DFT results

According to r2SCAN, Sn3GaPd in C2/m has an ε″ (interband, 0.5 eV) of 130, an ε″ (interband, 0.75 eV) of 90, an ε″ (interband, 1 eV) of 67, an ε″ (interband, 1.25 eV) of 55, an ε″ (interband, 1.5 eV) of 46 and an ε″ (interband, 2 eV) of 32.
According to r2SCAN, Ni3Si in Pmmn has an ε″ (interband, 3 eV) of 8.6 and an ε″ (interband, 5 eV) of 8.7.
According to r2SCAN, Rh2VNb in P4/mmm has an ε″ (interband, 3 eV) of 23 and an ε″ (interband, 5 eV) of 11.
According to r2SCAN, Rh2Pt2Cu in C2/m has an ε″ (interband, 3 eV) of 14 and an ε″ (interband, 5 eV) of 4.9.
At the r2SCAN level, GaZn6Ca2 in P-3m1 shows an ε″ (interband, 3 eV) of 10 and an ε″ (interband, 5 eV) of 4.6.
According to r2SCAN+rVV10, InAuSb in P3m1 has an ε″ (interband, 3 eV) of 7.7 and an ε″ (interband, 5 eV) of 2.4.
According to r2SCAN, InZnDy in P63/mmc has an ε″ (interband, 0.5 eV) of 91, an ε″ (interband, 0.75 eV) of 24, an ε″ (interband, 1 eV) of 15, an ε″ (interband, 1.25 eV) of 22, an ε″ (interband, 1.5 eV) of 24 and an ε″ (interband, 2 eV) of 11.
At the r2SCAN level, ZnCu2Zr2 in P4/mbm shows an ε″ (interband, 3 eV) of 14 and an ε″ (interband, 5 eV) of 9.0.
According to r2SCAN, Zn2Ag2CaBa in P-3m1 has an ε″ (interband, 0.5 eV) of 71, an ε″ (interband, 0.75 eV) of 30, an ε″ (interband, 1 eV) of 29, an ε″ (interband, 1.25 eV) of 25, an ε″ (interband, 1.5 eV) of 19 and an ε″ (interband, 2 eV) of 11.
At the r2SCAN level, Mo2SbS2 in P21/m shows an ε″ (interband, 3 eV) of 15 and an ε″ (interband, 5 eV) of 11.
According to r2SCAN, SnPd2Ca2 in C2/c has an ε″ (interband, 0.5 eV) of 53, an ε″ (interband, 0.75 eV) of 25, an ε″ (interband, 1 eV) of 24, an ε″ (interband, 1.25 eV) of 22, an ε″ (interband, 1.5 eV) of 21 and an ε″ (interband, 2 eV) of 15.
According to r2SCAN, W4NbSi10 in I4/mmm has an ε″ (interband, 3 eV) of 23 and an ε″ (interband, 5 eV) of 23.
At the r2SCAN level, Sc2CSb in R-3m shows an ε″ (interband, 3 eV) of 10 and an ε″ (interband, 5 eV) of 9.0.
According to r2SCAN, Al3FeMn2 in P4/mmm has an ε″ (interband, 0.5 eV) of 49, an ε″ (interband, 0.75 eV) of 44, an ε″ (interband, 1 eV) of 41, an ε″ (interband, 1.25 eV) of 28, an ε″ (interband, 1.5 eV) of 25 and an ε″ (interband, 2 eV) of 21.
According to r2SCAN, IrMg4Sr in Pmma has an ε″ (interband, 0.5 eV) of 103, an ε″ (interband, 0.75 eV) of 52, an ε″ (interband, 1 eV) of 31, an ε″ (interband, 1.25 eV) of 29, an ε″ (interband, 1.5 eV) of 18 and an ε″ (interband, 2 eV) of 11.
According to r2SCAN, In9Cu2La3 in Immm has an ε″ (interband, 3 eV) of 16 and an ε″ (interband, 5 eV) of 6.1.